First-principles data

SCAN+rVV10 predicts that BiSnPd12As2 (#10) has a density of states within about 0.4 eV of the Fermi level of 0.536 states/eV per atom.

r2SCAN+SOC gives the (110) surface of ThIrBi (F-43m) (4.8 Å film) a surface energy of 1.01 J/m².

DFT-HSE06 predicts that the (11-20) face of NiCoRhIr (#160) (t_film = 3.9 Å) (remark: doubtful) has a work function of 4.40 eV.

BEEF-vdW predicts that the (11-20) surface of RuPtAl4 (R-3m) (4.1 Å film) has a work function of 4.54 eV.

SG4 gives sodium replacing calcium (8-fold site) in Ir2Ca3Si4 (#12) (substitution level 1/9) a density of states within about 0.4 eV of the Fermi level of 0.399 states/eV per atom.

WC gives the (11-20) face of NiPdCo4 (#187) (t_film = 5.1 Å) (remark: doubtful: it includes the strain energy of another functional's geometry) a surface energy of 2.82 J/m².

DFT-HSE06 gives TaLiO3 (#2) a lattice constant a of 5.091 Å, a lattice constant b of 5.202 Å and a lattice constant c of 5.308 Å.

DFT-HSE06 predicts that lead replacing thallium in TlKI2 (#166) (substitution level 1/7) (remark: doubtful) has a largest spin moment on one atom of 0.503 μB.

PBEsol+DMFT gives silicon replacing germanium in V6GeSb (#200) (substitution level 1/4) a largest lasting moment of a d shell in the paramagnet of 0.257 μB and a largest instantaneous moment of a d shell of 1.900 μB.

DFT (LDA) predicts that the (10-10) face of Sn5Mg (#189) (t_film = 19.7 Å) has a density of states within about 0.2 eV of the Fermi level of 0.520 states/eV per atom.

r2SCAN+SOC predicts that MoNiAs (P-62m) has a density of states within about 0.4 eV of the Fermi level of 0.676 states/eV per atom.

DFT-HSE06 predicts that a neutral aluminum-on-indium antisite (site 2 of 2) in Al3In2ScN6 (#8) (36-atom supercell, referenced to the pure elements) (remark: doubtful: it includes the strain energy of another functional's geometry) has a formation energy of -3.26 eV.

DFT-r2SCAN predicts that the (0001) surface of In2Te3 (R-3c) (13.3 Å film) (remark: doubtful) has a work function of 5.73 eV.

DFT-r2SCAN predicts that SrFeOsO6 (P312) (remark: doubtful: the cell isn't fully relaxed) has a largest spin moment on one atom of 2.880 μB and an energy of mixing from SrOs2O6 and SrFe2O6 in the P-31m structure of -22.49 meV/atom.

DFT-HSE06 predicts that the (111) face of Cu2P (#225) (t_film = 15.6 Å) has a density of states within about 0.2 eV of the Fermi level of 0.331 states/eV per atom.

DFT-PBEsol gives a neutral Ag-on-Te antisite in Ag2ZnSnS2Te2 (Fmm2) (32-atom cell) a calculated gap between filled and empty levels of 0.000 eV.